According to HSE12, tetragonal V-Mo-Pd compound V2MoPd (P4/nmm, no. 129) (in the V2MoAu lattice) has a density of electronic states g(E) within roughly 0.2 eV on either side of the Fermi level of 0.421 states/eV per atom. At the MACE-MPA-0 (machine-learned potential) level, orthorhombic SrSbO2Cl (Cmcm, no. 63) shows a bulk modulus K of 46 GPa. According to hybrid DFT (HSE06), monoclinic calcium hafnium tantalum antimonide Ca2HfTaSb4 (P2/m, no. 10) has a softest optical mode frequency at q = 0 (negative if unstable) of 40.56 cm⁻¹. At the DFT (r2SCAN) level, monoclinic aluminum gallium telluride AlGaTe3 (Cc, no. 9) (remark: doubtful) shows a mean electronic dielectric constant ε∞ of 8.001 and a n_avg (long-wavelength limit, mean over directions) of 2.829. According to HSE06+D3(BJ), trigonal Bi4Sb2S3 (P-3m1, no. 164) (remark: without LO-TO splitting) has a maximum zone-center phonon frequency (no LO-TO splitting) of 237 cm⁻¹. According to Stillinger-Weber (force field), rhombohedral ZnCd3SeTe3 (R3m, no. 160) has a volume per atom of 30.9 A^3/atom. According to r2SCAN+SOC, orthorhombic strontium indium tin germanide Sr3In2SnGe (Imm2, no. 44) has a volume per atom of 32.4 A^3/atom. According to DFT-PBEsol, tetragonal potassium sodium osmium oxide KNaOsO4 (I-4, no. 82) has a ΔHf of -1.35 eV atom⁻¹.